DFT results

| compound | symmetry | case | functional | remark | result | lab value |
|---|---|---|---|---|---|---|
| low-temperature Al11Mn4 | - | Co on the Mn site (site 1 of 2), 1-in-8 replacement | DFT (PBE) | - | a-axis lattice constant 5.025 angstrom; lattice constant b 5.042 angstrom; lattice parameter c 8.775 angstrom; mean distance between the dopant and its 10 nearest neighbours 2.610 angstrom; change in cell volume per atom -0.005 % | - |
| hexagonal YH3O3 | - | - | r2SCAN meta-GGA | doubtful: it includes the strain energy of another functional's geometry | formation energy per atom -2.10 eV/atom | formation enthalpy = -337.6 kcal/mol (298 K) |
| rock-salt barium telluride(110) surface | Fm-3m | 10.0 Å thick film | HSE06 hybrid DFT | - | valence band maximum below the vacuum level 4.55 eV | BaTe (cubic, Fm-3m): ionisation energy = 4.8 eV (298 K, photoelectric threshold) |
| Sc2AlN3 | Cmcm | - | DFT-LDA | - | a-axis lattice constant 4.365 angstrom; lattice constant b 12.76 angstrom; lattice parameter c 4.342 angstrom; mass density 4.363 g/cm^3; mean nearest-neighbour distance 2.074 angstrom; shortest nearest-neighbor distance 2.002 angstrom | - |
| CdCrTe2 | R3m | (010) surface, 4.5 Å film | DFT (PBEsol) | - | mean nearest-neighbour distance 2.675 angstrom; vertical distance between the film's topmost and bottommost nuclei 2.528 angstrom; shortest nearest-neighbor distance 2.618 angstrom | - |
| TaLuS2Se2 | Pm | atomically thin sheet, 2 ML | DFT (PBE) | - | average DOS within approximately ±0.2 eV of the Fermi level 0.118 states/eV per atom | - |
| MoNbSe3Te | P3m1 | neutral native Nb interstitial, supercell size: 24 atoms | r2SCAN+rVV10 | doubtful: the average over energy may be far from the value at the Fermi level itself, and can even change the other way | average DOS within approximately ±0.4 eV of the Fermi level 0.507 states/eV per atom | - |
| HfO2 (hafnia) | P42/nmc | (100) surface, 5.3 Å thick film | r2SCAN meta-GGA | doubtful | mean nearest-neighbour distance 2.059 angstrom | - |
| rock-salt BaS | Fm-3m | (001) surface, 12.9 Å film | PET-MAD-S 1.6 (machine-learned potential) | - | E_surf 0.38 J m⁻² | - |
| h-BN-type magnesium oxide(0001) surface | - | 10.6 Å thick film | DFT (PBEsol) | - | valence band maximum below the vacuum level 5.59 eV | MgO (Fm-3m): ionisation energy = 9.1 eV (UPS) |
| GeTiO3 | R-3 | - | DFT-LDA | - | electron effective mass 1.24 m0 | - |
| wurtzite H4NF(10-10) surface | - | 7.5 Å thick film | r2SCAN meta-GGA | - | vertical distance between the film's topmost and bottommost nuclei 6.927 angstrom; shortest nearest-neighbor distance 1.013 angstrom | - |
| SnNa3 | I4/mmm | - | r2SCAN+SOC | doubtful: it includes the strain energy of another functional's geometry | formation energy per atom -0.19 eV/atom | - |
| WMoS2Se2 | P3m1 | neutral S-on-W antisite, 24-atom cell | HSE06 hybrid DFT | doubtful | net spin magnetisation per cell 0.500 μB; maximum site-projected spin moment 0.108 μB | - |
| Al2InP3 | Imm2 | neutral Al-site vacancy, relative to the pure elements, supercell of 30 atoms | DFT (PBEsol) | - | ΔE_f 5.10 eV | - |
| Mo4S3Se5 | P3m1 | W on the Mo site (site 1 of 4), 1-in-12 replacement | r2SCAN+D3(BJ) | - | a-axis lattice constant 3.250 angstrom; lattice parameter c 25.51 angstrom; mean distance between the dopant and its 6 nearest neighbours 2.466 angstrom; change in cell volume per atom 0.044 % | - |